When trigonal Mg<sub>2</sub>Cd<sub>2</sub>O<sub>3</sub>(OH)<sub>2</sub> (P-3m1) is calculated with r2SCAN+rVV10, the crystal density is 5.39 g/cm³, the ΔE vs. competing phases is 32 meV per atom and the cohesive energy (E<sub>coh</sub>) is 4.15 eV per atom. We ran HSE06 on monoclinic Y<sub>2</sub>Mg<sub>7</sub>S<sub>10</sub> (C2/m) and found that its volume per atom is 19.6 Å3/atom. We ran PBE on tetragonal Sc<sub>2</sub>MnCo (I4/mmm) and found that its net magnetic moment μ is 0.00 μ_B/atom. We ran r2SCAN on Lu2HfO4S (Cmc21) and found that its formation energy per atom is -3.55 eV per atom. As measured, ZnSe (F-43m) has a band gap of 2.8 eV (bulk) and a density of 5.3 g/cm³ (polycrystal, hot-pressed). When zinc blende ZnSe (F-43m) is calculated with r2SCANh, the computed minimum direct band gap is 2.47 eV, the crystal density is 5.27 g/cm³ and the ΔE vs. competing phases is -553 meV per atom. We ran PBE on cubic HoTaOs<sub>2</sub> (Fm-3m) and found that its volume per atom is 17.5 Å3/atom. When tetragonal Hf<sub>2</sub>Al (I4/mcm) is calculated with r2SCAN, the net magnetic moment μ is 0.00 μ_B/atom. When Nb2FeB2 (Pbam) is calculated with r2SCAN, the formation energy per atom is -0.65 eV per atom. When orthorhombic LiLu<sub>2</sub>NbO<sub>6</sub> (Pmn2<sub>1</sub>) (non-spin-polarized) is calculated with r2SCAN, the formation energy per atom is -3.33 eV per atom. We ran r2SCAN on NaBF4 (I-4) and found that its electronic contribution to the dielectric constant from r2SCAN is 1.72. When rhombohedral Ge<sub>3</sub>As<sub>4</sub>O<sub>12</sub> (R3) is calculated with PBE, the net magnetic moment μ is 0.00 μ_B/atom. We ran PBE on trigonal FeScSbO<sub>6</sub> (P312) and found that its computed electronic band gap is 0.00 eV. We ran r2SCAN on orthorhombic La<sub>3</sub>HgN (Imma) (non-spin-polarized) and found that its volume per atom is 26.6 Å3/atom. When tetragonal Ag<sub>2</sub>BaSe<sub>2</sub> (I4/mmm) is calculated with r2SCAN, the net magnetic moment μ is 0.00 μ_B/atom. We ran r2SCAN on tetragonal Li<sub>2</sub>SrMn<sub>2</sub>N<sub>2</sub> (I4<sub>1</sub>/amd) and found that its formation energy per atom is -0.60 eV per atom. When orthorhombic MnV<sub>5</sub>O<sub>6</sub> (Pmmm) is calculated with r2SCAN+U, the formation energy per atom is -2.10 eV per atom.